First-principles data

With PBE, we obtain for the (010) facet of orthorhombic ordered Ge0.5Si0.5O2 (Cmmm) (15.3-Å-thick slab) an E_vac − E_CBM of 5.91 eV.
Calculations on the (110) surface of Si3C2Ge (C2221) (9.1 Å film) with HSE03 yield an E_vac − E_CBM of 4.10 eV.
With rev-vdW-DF2, we obtain for a sheet of PbSeO3 (P21/m) (2 layers) an E_vac − E_CBM of 2.89 eV.
With PBEsol, we obtain for the (010) facet of orthorhombic Au2O3 (Fdd2) (12.8-Å-thick slab) an E_vac − E_CBM of 6.32 eV.